Calculated properties

At the r²SCAN level, a native Zr interstitial in baddeleyite (ZrO2) (charge 0, atom: Zr with 7 O at 2.14 to 2.44 Å and 3 Zr at 2.61 to 2.86 Å, part of the defect) shows a net Bader charge on Zr in the ground state of 1.55 e and a Zr Bader charge variation ΔQ with respect to the perfect lattice of -1.11 e.